Calculated properties

Q: What does r²SCAN on HSE06 geometries give for Se on Si's site next to Te on Si's site in diamond cubic Si (Fd-3m) (charge +1, spin 1/2, about C3v symmetry, nucleus: Se with 3 Si at 2.41 to 2.42 Å, part of the defect, 2.41 Å from the atom with the most spin) (remark: probably depends on the cell's size; sensitive to the k-mesh; the isotropic part lacks core polarization; in a test radical the isotropic part was over 25% off the all-electron value)?
A: The A_iso(⁷⁷Se) is 802 MHz and the axial part b of the ⁷⁷Se hyperfine interaction (A∥ = a_iso + 2b) is 17.6 MHz.

Q: What does HSE06 give for substitutional selenium on the oxygen site (Se(O)) in monoclinic ZrO2 (charge +1, spin 1/2, on the O site with 3 Zr at a mean 2.09 Å, about C1 symmetry, nucleus: Se with 2 O at 2.42 to 2.58 Å and 4 Zr at 2.52 to 2.95 Å, part of the defect and with the most spin) (remark: this charge is never the stable one; the isotropic part lacks core polarization; in a test radical the isotropic part was over 25% off the all-electron value)?
A: The A_iso(⁷⁷Se) is 17.8 MHz and the axial part b of the ⁷⁷Se hyperfine interaction (A∥ = a_iso + 2b) is 318 MHz.